Calculated properties

With DFT-r2SCAN, we obtain for an O vacancy with added H near the interface of amorphous La2O3 on amorphous SiO2 (0.3 Å into the amorphous SiO2 from interface 1) (remark: one site in one model; the passivant doesn't stay bonded at the defect; includes a wider rearrangement of the stack; an unsure charge correction; its depth differs with its charge; not checked against measurements) a binding energy (positive if bound) relative to interstitial H 3.5 Å into the amorphous SiO2 (Fermi level at the VBM of amorphous La2O3) of -0.36 eV.
Calculations on the reaction TiCpCl3* + H* → TiCl3* + CpH* on Si/Ti-terminated C54-TiSi2(131) (axes a < b < c) with harmonic transition-state theory on r2SCAN+rVV10//rev-vdW-DF2 (remark: the same calculation in rev-vdW-DF2 missed its lab check on barriers; the saddle is only one stage's, and another may be higher; DFT didn't follow the whole path) yield a log10 of the forward rate constant in s⁻¹ (200 °C, per site at unit coverages) of -4.7, a log10 of the forward rate constant in s⁻¹ (300 °C, per site at unit coverages) of -1.7, a log10 of the forward rate constant in s⁻¹ (400 °C, per site at unit coverages) of 0.4 and a log10 of the backward rate constant in s⁻¹ (300 °C, per site at unit coverages) of -8.0.
With LAK on r2SCAN geometries, we obtain for a Ga atom (bonded to 4 O; 3.04 Å from the defect) at an O vacancy (charge +2; the missing O was bonded to 2 Ga and 1 Zn; nearest metals Zn at 2.1 Å, Ga at 2.3 Å, Ga at 2.9 Å, Ga at 3.0 Å and Zn at 3.7 Å) in amorphous In-Ga-Zn oxide (In:Ga:Zn = 1:2:1) (remark: such values missed their lab check; a learned potential made the glass) a quadrupole coupling C_Q of ⁷¹Ga of 31.9 MHz.
With DD-r2SCAN, we obtain for Mg on the Al site (Mg_Al) in theta-Al2O3 (on Al bonded to 6 O at 1.93 Å on average, magnetization 2 μB per cell at charge +1 and 1 μB per cell at charge 0) (remark: such values missed their lab check) a vertical emission energy if radiative (electron capture at charge +1) of 5.64 eV and a vertical photoionization energy (hole release from charge +1) of 3.02 eV.